Calculated properties

With r2SCAN on r2SCAN+rVV10 geometries, we obtain for an O atom (bonded to C, and to Zr of the surface; O-C 1.27 Å, O-surface Zr 2.20 Å) of intact adsorbed W(CO)6 on clean (-111)-oriented monoclinic ZrO2 surface (adsorption density 0.75 nm⁻²) a Bader charge of O (ground state) of -1.23 e, a Bader charge of O (with the core hole, counting its charge) of -0.74 e and an adsorbate's gain of Bader electrons with the core hole (which overstates the charge transfer) of 0.27.
With r2SCAN on r2SCAN+rVV10 geometries, we obtain for a surface O atom (bonded to 2 Hf, and to B of the adsorbate; 0.2 Å below the adsorbate-free surface's top heavy atom) beside intact adsorbed BCl3 on aminated monoclinic HfO2(001), with 3.8 bridging NH2 and 3.8 bridging OH per nm² (coverage 0.95 per nm²) (remark: the surface is metastable, as it has a lower form) a Bader charge of O (ground state) of -1.48 e and a Bader charge of O (with the core hole, counting its charge) of -0.89 e.
Calculations on a nitrogen dopant on an oxygen site neighboring a hafnium dopant on a lanthanum site in hexagonal La2O3 (charge -2, on the O site with 4 La at 2.37 to 2.45 Å, atom: O with 1 Hf at 2.23 Å, 4 La at 2.75 to 2.80 Å and 2 O at 2.81 Å, 2.2 Å from the defect) with r2SCAN yield a Bader charge of O (ground state) of -1.44 e and a change in the Bader charge of O (from the perfect crystal) of 0.00 e.